Simulation summary

| Crystal | Symmetry | System | Theory | Remark | Result |
|---|---|---|---|---|---|
| GeHfO₃ | Amm2 | - | PW91 | doubtful: it includes the strain energy of another functional's geometry | ΔH_f -2.41 eV per atom |
| BaPbPI | Pmm2 | at 2 GPa | PBE | doubtful: the gap is so narrow that the bands may be crossed or inverted | calculated E_g 0.11 eV |
| YInN₂ | P4/nmm | - | PBEsol | - | conduction-band effective mass 0.27 m_0 |
| Ag2PdSn | Pm | -1.5% biaxial strain in the (100) plane, other dimensions held | r²SCAN | - | D(E) averaged from about 0.2 eV below to about 0.2 eV above E_F 0.334 states/eV per atom; strain energy 6.614 meV per atom; average in-plane stress (tensile positive) -4.186 GPa |
| Hf2SSe2Te | P3m1 | -2.4% biaxial strain in the (0001) plane | PBE+D3(BJ) | - | perpendicular strain ε_⊥ along the (0001) normal 0.942 % |
| BaCuTiO₄ | I4mm | at 8 GPa | LDA | - | V/N 11.5 Å³ per atom |
| NiAg3In8 | C2 | -1% uniaxial strain along [001] | PBE | doubtful | D(E) averaged from about 0.4 eV below to about 0.4 eV above E_F 0.367 states/eV per atom |
| LiBiHf₂O₆ | C2/m | - | PW91 | doubtful: it includes the strain energy of another functional's geometry | ΔH_f -2.56 eV per atom |
| Ti₂O₃ (dititanium trioxide) | R-3c | in the V₂O₃ lattice | PBEsol | - | average nearest-neighbor distance ⟨d_NN⟩ 1.940 Å; average of the 6 shortest interatomic distances from the Ti site 1.977 Å |
| Li₂VNiS₄ | C2/m | - | SevenNet-0 (machine-learned potential) | - | V/N 15.3 Å³ per atom |
| SrPbSn₂O₆ | Pmm2 | - | B3LYP | - | calculated direct gap E_g,dir 3.678 eV |
| GeZr₂O₆ | C222 | - | PBEsol | - | V/N 22.2 Å³ per atom |